DFT results

r²SCAN predicts that Sn-119 Moessbauer spectrometry of monoclinic Au4 Ba1 Sn1 (C2/m) has a Sn Mössbauer isomer shift with respect to CaSnO3 or SnO2 of 2.14 mm/s, a QS(Sn) of -0.50 mm/s, a principal component of the electric field gradient at the tin site of 5.80 ×10²¹ V/m² and an asymmetry parameter of the electric field gradient at Sn of 0.51.

r²SCAN gives Sn-119 Moessbauer spectrometry of trigonal Ba3 Fe2 O9 Sn1 (P-3m1) a Sn Mössbauer isomer shift with respect to CaSnO3 or SnO2 of 0.19 mm/s, a QS(Sn) of 0.04 mm/s, a principal component of the electric field gradient at the tin site of -0.48 ×10²¹ V/m² and an asymmetry parameter of the electric field gradient at Sn of 0.00.

r²SCAN gives Sn-119 Moessbauer spectrometry of orthorhombic As1 Ni2 Sn1 (Pmmn) a Sn Mössbauer isomer shift with respect to CaSnO3 or SnO2 of 1.87 mm/s, a QS(Sn) of -0.68 mm/s, a principal component of the electric field gradient at the tin site of 8.04 ×10²¹ V/m² and an asymmetry parameter of the electric field gradient at Sn of 0.32.

r2SCAN+rVV10 gives Sn-119 Moessbauer spectrometry of triclinic SnC5ONH4SCl (P-1) a Sn Mössbauer isomer shift with respect to CaSnO3 or SnO2 of 3.43 mm/s, a QS(Sn) of 2.10 mm/s, a principal component of the electric field gradient at the tin site of -24.8 ×10²¹ V/m² and an asymmetry parameter of the electric field gradient at Sn of 0.36.

r²SCAN gives Sn-119 Moessbauer spectrometry of orthorhombic Au4 Ca3 Sn4 (Immm) a Sn Mössbauer isomer shift with respect to CaSnO3 or SnO2 of 2.11 mm/s, a QS(Sn) of -0.41 mm/s, a principal component of the electric field gradient at the tin site of 4.65 ×10²¹ V/m² and an asymmetry parameter of the electric field gradient at Sn of 0.59.

r²SCAN gives Sn-119 Moessbauer spectrometry of monoclinic Ag2 Se4 Sn1 Y1 (P2/m) a Sn Mössbauer isomer shift with respect to CaSnO3 or SnO2 of 2.86 mm/s, a QS(Sn) of 0.10 mm/s, a principal component of the electric field gradient at the tin site of 1.05 ×10²¹ V/m² and an asymmetry parameter of the electric field gradient at Sn of 0.97.

r²SCAN predicts that Sn-119 Moessbauer spectrometry of hexagonal Mg1 Sn3 (P63/mmc) has a Sn Mössbauer isomer shift with respect to CaSnO3 or SnO2 of 2.76 mm/s, a QS(Sn) of 0.30 mm/s, a principal component of the electric field gradient at the tin site of -3.57 ×10²¹ V/m² and an asymmetry parameter of the electric field gradient at Sn of 0.29.

r2SCAN+rVV10 predicts that Sn-119 Moessbauer spectrometry of trigonal Bi2 S3 Sn2 Te2 (P-3m1) has a Sn Mössbauer isomer shift with respect to CaSnO3 or SnO2 of 3.84 mm/s, a QS(Sn) of -0.04 mm/s, a principal component of the electric field gradient at the tin site of 0.46 ×10²¹ V/m² and an asymmetry parameter of the electric field gradient at Sn of 0.00.

r2SCAN+rVV10 gives the 119Sn Mössbauer spectrum of NaSn2As2 (R-3m) a Sn Mössbauer isomer shift with respect to CaSnO3 or SnO2 of 2.28 mm/s, a QS(Sn) of 0.38 mm/s, a principal component of the electric field gradient at the tin site of -4.61 ×10²¹ V/m² and an asymmetry parameter of the electric field gradient at Sn of 0.00.

r²SCAN predicts that the 119Sn Mössbauer spectrum of SrInSn2 (P4/mmm) has a Sn Mössbauer isomer shift with respect to CaSnO3 or SnO2 of 2.36 mm/s, a QS(Sn) of 0.46 mm/s, a principal component of the electric field gradient at the tin site of -5.57 ×10²¹ V/m² and an asymmetry parameter of the electric field gradient at Sn of 0.00.

r²SCAN predicts that the 119Sn Mössbauer spectrum of CaFeSn2O6 (P42/nmc) has a Sn Mössbauer isomer shift with respect to CaSnO3 or SnO2 of 0.10 mm/s, a QS(Sn) of 0.42 mm/s, a principal component of the electric field gradient at the tin site of -4.85 ×10²¹ V/m² and an asymmetry parameter of the electric field gradient at Sn of 0.49.

r²SCAN gives Sn-119 Moessbauer spectrometry of tetragonal Cd2 Sn1 Th1 (P4/mmm) a Sn Mössbauer isomer shift with respect to CaSnO3 or SnO2 of 2.18 mm/s, a QS(Sn) of -2.35 mm/s, a principal component of the electric field gradient at the tin site of 28.3 ×10²¹ V/m² and an asymmetry parameter of the electric field gradient at Sn of 0.00.

r²SCAN gives Sn-119 Moessbauer spectrometry of monoclinic Na6 S7 Sn2 (C2/c) a Sn Mössbauer isomer shift with respect to CaSnO3 or SnO2 of 1.26 mm/s, a QS(Sn) of -0.78 mm/s, a principal component of the electric field gradient at the tin site of 9.28 ×10²¹ V/m² and an asymmetry parameter of the electric field gradient at Sn of 0.25.

r2SCAN+rVV10 gives Sn-119 Moessbauer spectrometry of rhombohedral Ni2 Se3 Sn1 (R-3m) a Sn Mössbauer isomer shift with respect to CaSnO3 or SnO2 of 3.20 mm/s, a QS(Sn) of 0.72 mm/s, a principal component of the electric field gradient at the tin site of -8.70 ×10²¹ V/m² and an asymmetry parameter of the electric field gradient at Sn of 0.00.

r²SCAN gives Sn-119 Moessbauer spectrometry of orthorhombic Co1 Sn1 Zn1 (Pnma) a Sn Mössbauer isomer shift with respect to CaSnO3 or SnO2 of 1.74 mm/s, a QS(Sn) of -2.05 mm/s, a principal component of the electric field gradient at the tin site of 23.1 ×10²¹ V/m² and an asymmetry parameter of the electric field gradient at Sn of 0.68.

r2SCAN+rVV10 gives the 119Sn Mössbauer spectrum of Ag2HgSnBr6 (R3) a Sn Mössbauer isomer shift with respect to CaSnO3 or SnO2 of 4.15 mm/s, a QS(Sn) of -0.11 mm/s, a principal component of the electric field gradient at the tin site of 1.33 ×10²¹ V/m² and an asymmetry parameter of the electric field gradient at Sn of 0.00.